{"formula": "Cu2In2Se2TeS", "sg": "P1", "xc": "PET-OMAD-S (machine-learned potential)", "formation energy per atom [eV per atom]": -0.37}
{"formula": "Mn3Co4Si", "sg": "P4/mmm", "xc": "SevenNet-l3i5 (machine-learned potential)", "remark": "doubtful: it relaxed to a cell whose proportions differ from the given one's by over 8%; without LO-TO splitting", "highest-frequency Γ mode without LO–TO splitting [1/cm]": 338}
{"formula": "GaAl4P2As3", "sg": "I-4m2", "xc": "DFT-HSE06", "lattice parameter a [Å]": 3.952, "lattice parameter c [Å]": 27.95, "ρ_calc [g/cc]": 3.534, "⟨d_NN⟩ [Å]": 2.414}
{"formula": "C4H6Cl10Ge4", "sg": "P-1", "xc": "vdW-DF-C09", "directionally averaged hole effective mass (harmonic mean) [m_0]": 1.786}
{"formula": "NiGeS3", "sg": "P-31m", "xc": "vdW-DF", "remark": "doubtful", "DOS within ~0.2 eV of E_F [states/eV per atom]": 0.529}
{"formula": "Ti4P5", "sg": "I4/m", "xc": "PET-OMAD-S (machine-learned potential)", "formation energy per atom [eV per atom]": -0.99}
{"formula": "CdSbO2Cl", "sg": "C2/m", "xc": "MACE-MPA-0 (machine-learned potential)", "formation energy per atom [eV per atom]": -1.28}
{"formula": "SrGaAlS4", "sg": "P4/nbm", "xc": "DFT-HSE06", "CBM effective mass [m_0]": 0.39}
{"formula": "Sn2GeC5", "sg": "Imm2", "xc": "r2SCAN+SOC", "formation energy per atom [eV per atom]": 1.00}
{"formula": "TiCrMo2C2N2", "sg": "P-3m1", "xc": "DFT-r2SCAN", "atomic volume [A^3/atom]": 9.7}
{"formula": "WTa3S7Te", "sg": "Pm", "xc": "MS-B86bl", "DOS within ~0.4 eV of E_F [states/eV per atom]": 0.530}
{"formula": "Ag7Ga", "sg": "Pmmm", "xc": "DFT-HSE06", "remark": "doubtful: it includes the strain energy of another functional's geometry", "formation energy per atom [eV per atom]": -0.01}
{"formula": "Co2CuAl", "sg": "P4/mmm", "xc": "rev-vdW-DF2", "magnetic moment per atom [μB per atom]": 0.46}
{"formula": "Pb2HgS2Te", "sg": "Cm", "xc": "DFT-r2SCAN", "compression modulus [GPa]": 24}
{"formula": "CsPbInBr5Cl", "sg": "P1", "xc": "AM05", "CBM effective mass [m_0]": 1.02}
{"formula": "NpSbS", "sg": "P4/nmm", "xc": "DFT-r2SCAN", "magnetic moment per atom [μB per atom]": 1.33}
{"formula": "Sc3CoRh2Pt6", "sg": "C2/m", "case": "-2.4% biaxial strain in the (001) plane", "xc": "DFT-HSE06", "DOS within ~0.4 eV of E_F [states/eV per atom]": 0.402, "electron spin polarization in an energy window around E_F [%]": 3.04, "max. atomic spin moment m_s [Bohr magnetons]": 2.464, "E(ε) − E(0) [meV per atom]": 25.26, "avg. in-plane stress (+ = tension) [GPa]": -11.76}
{"formula": "RaPbCl6", "sg": "R-3", "case": "on the lattice of RaSnCl6", "xc": "DFT-HSE06", "calculated energy band gap [eV]": 2.71}
{"formula": "Co2Ag3Ir3", "sg": "Amm2", "case": "on the lattice of Co2Ag3Cu3", "xc": "DFT (LDA)", "magnetic moment per atom [μB per atom]": 0.27}
{"formula": "La2AsN", "sg": "Imma", "xc": "MACE-MPA-0+D3(BJ) (machine-learned potential)", "max. Γ phonon freq. (computed cell) [1/cm]": 274.6, "relative energy E_rel (reference: P4/mmm ordering) [meV per atom]": -123.5}
{"formula": "Pb2Zn2S3Te", "sg": "Amm2", "xc": "DFT-HSE06", "calculated minimum direct band gap [eV]": 1.870, "directionally averaged hole effective mass (harmonic mean) [m_0]": 0.560}
{"formula": "CdGeCl6", "sg": "R-3", "case": "on the lattice of CdSnCl6", "xc": "optB86b-vdW", "calculated minimum direct band gap [eV]": 1.533}
{"formula": "Ti2NbVSi4", "sg": "Pmmm", "xc": "DFT-r2SCAN", "atomic volume [A^3/atom]": 14.4}
{"formula": "Hf3TiS4Se4", "sg": "P-3m1", "case": "+1.5% biaxial strain in the (0001) plane, other dimensions held", "xc": "HSE06+D3(BJ)", "calculated minimum direct band gap [eV]": 0.889}